BaZr5P6 in P-3m1 | r2SCAN | ΔH_f -1.45 eV atom⁻¹
epsilon-Fe5Al8 | r2SCAN | shear elastic modulus 55 GPa | Young's modulus 144 GPa